Calculated properties

WC run on chalcopyrite-type ZnSiP2 finished: hole mass (harmonic mean over directions) = 0.262 m_e [observed: hole mass 0.4 m_e]
WC run on rutile-type ZrO2 [P42/mnm] finished: hole mass (harmonic mean over directions) = 1.945 m_e
PBE+rVV10L run on Ga5InP6 [Cm] finished: hole mass (harmonic mean over directions) = 0.190 m_e
PW91 run on Cs2TlLaCl6 [Fm-3m] finished: hole mass (harmonic mean over directions) = 0.628 m_e
DFT (LDA) run on SnPbCs2Br6 [Fm-3m], +0.8% uniaxial strain parallel to [001] finished: hole mass (harmonic mean over directions) = 0.057 m_e, energy relative to the unstrained cell = 0.490 meV/atom, uniaxial stress, positive in tension = 0.506 GPa
WC run on GaInS2, 2D slab, -1% in-plane biaxial strain (remark: doubtful) finished: hole mass (harmonic mean over directions) = 3.724 m_e
DFT-PBEsol run on Cd4ZnS3Se2 [R3m], +1.6% biaxial strain in the (0001) plane finished: hole mass (harmonic mean over directions) = 0.237 m_e, energy relative to the unstrained cell = 3.282 meV/atom, mean in-plane stress, positive in tension = 1.470 GPa
DFT-PBE run on BaSrHfZrO6 [Pmmm], +1.5% shear strain between [001] and [010] (remark: doubtful: the cells may differ in a second way, such as a distortion that only some of them made, so their differences needn't come from the stated change) finished: hole mass (harmonic mean over directions) = 1.189 m_e
DFT-PBEsol run on Ga2InLuO6 [R3], (0001) biaxial strain, ε = +0.8% (remark: doubtful) finished: hole mass (harmonic mean over directions) = 2.574 m_e
TASK run on normal spinel Ga2CoO4 (remark: doubtful: the result may have an error that comes from the set-up or the analysis) finished: hole mass (harmonic mean over directions) = 3.565 m_e
DFT-r2SCAN run on MoW3O12 [I4mm], -2.4% uniaxial strain parallel to [110] (remark: doubtful) finished: hole mass (harmonic mean over directions) = 1.581 m_e
DFT (LDA) run on Al2Sc3N5 [C2/m] finished: hole mass (harmonic mean over directions) = 0.418 m_e
PBE+D3(BJ) run on Zn4SiGe3N8 [P1], +2.4% uniaxial strain parallel to [010] finished: hole mass (harmonic mean over directions) = 0.902 m_e
DFT-PBEsol run on K5NaSe3 [P-62m], on the lattice of K5AgSe3 (remark: doubtful) finished: hole mass (harmonic mean over directions) = 1.255 m_e
DFT-PBE run on TaNbSe2S2I4, sheet, +3% uniaxial strain in its plane, at right angles to a shortest lattice vector (remark: doubtful) finished: hole mass (harmonic mean over directions) = 1.507 m_e
DFT-PBE run on TiHf3O8 [C222], +2% biaxial strain in (001), no Poisson relaxation (remark: doubtful) finished: hole mass (harmonic mean over directions) = 2.615 m_e
AM05 run on Pb2HfTiO6 [P4mm] finished: hole mass (harmonic mean over directions) = 0.550 m_e
WC run on 2H-SiC, -0.5% uniaxial strain parallel to [0001] finished: hole mass (harmonic mean over directions) = 0.788 m_e, energy relative to the unstrained cell = 0.454 meV/atom, uniaxial stress, positive in tension = -2.692 GPa [observed: unstrained SiC (phase not stated): hole mass 1 m_e]
DFT-PBEsol run on Ba2SnZrO6 [P4/mmm] (remark: doubtful) finished: hole mass (harmonic mean over directions) = 1.162 m_e
PBE+D3(BJ) run on Zr3HfS2Se6 [Pm] (remark: doubtful: the gap is so narrow that the bands may be inverted) finished: hole mass (harmonic mean over directions) = 0.303 m_e
DFT (LDA) run on CaGaAlTe4 [I222] finished: hole mass (harmonic mean over directions) = 0.249 m_e
DFT-PBE run on Ca3BaO4 [C2/m] finished: hole mass (harmonic mean over directions) = 0.979 m_e
LAK run on ZnCdMg2O4 [P4/mmm] (remark: doubtful) finished: hole mass (harmonic mean over directions) = 0.658 m_e
DFT (LDA) run on SiGe [R-3m], +1% uniaxial strain parallel to [0001] (remark: doubtful: the gap is so narrow that the bands may be inverted) finished: hole mass (harmonic mean over directions) = 0.146 m_e
DFT-PBEsol run on ZrHf2O6 [P-3m1] finished: hole mass (harmonic mean over directions) = 0.703 m_e
DFT (LDA) run on hexagonal diamond Si [P6_3/mmc], (0001) biaxial strain, ε = +3% (remark: doubtful: the gap is so narrow that the bands may be inverted) finished: hole mass (harmonic mean over directions) = 0.237 m_e [observed: unstrained Si (phase not stated): hole mass 0.16 m_e (smallest effective mass)]
DFT-PBEsol run on kyanite (Al2SiO5) [P-1], under 1.5 GPa pressure finished: hole mass (harmonic mean over directions) = 2.350 m_e
GFN1-xTB (tight binding) run on ZrGeSi4N8 [Pm] (remark: doubtful) finished: hole mass (harmonic mean over directions) = 2.264 m_e
DFT (LDA) run on Ge2N2O [Cmc2_1], -3.6% biaxial strain in (100), no Poisson relaxation finished: hole mass (harmonic mean over directions) = 1.956 m_e
vdW-DF-C09 run on ZnCdSe2 [P6_3mc], (0001) biaxial strain, ε = +1.5% finished: hole mass (harmonic mean over directions) = 0.216 m_e
DFT-PBE run on MgCdSSe [P3m1] finished: hole mass (harmonic mean over directions) = 0.406 m_e
DFT-r2SCAN run on GeSSe [P1] finished: hole mass (harmonic mean over directions) = 0.479 m_e